First-principles data

Within r2SCAN meta-GGA, the H–Cl complex (H$_{i}$–Cl$_{O}$) in cuprite red copper oxide (charge state 0) (remark: such values missed their lab check, which had only other elements) is found to have a Cu 2p XPS binding energy shift from the pristine host (initial-state approximation, one atom 1.9 Å away from the defect center) of -0.58 eV, a Cu 2p XPS binding energy shift from the pristine host (initial-state approximation, one atom 2.2 Å away from the defect center) of -0.11 eV, a Cu 2p XPS binding energy shift from the pristine host (initial-state approximation, one atom 2.3 Å away from the defect center) of -0.11 eV, a Cu 2p XPS binding energy shift from the pristine host (initial-state approximation, one atom 2.5 Å away from the defect center) of 0.36 eV, an initial-state Cu 2p core-level binding-energy shift relative to the perfect crystal (single atom 3.2 Å from the defect center, lower value of the 2 inequivalent sites at that distance) of 0.35 eV and an initial-state Cu 2p core-level shift (CLS, binding-energy scale) from pristine bulk for one atom in the shell 3.2 Å from the defect center, higher in value of the shell's 2 site classes of 0.54 eV.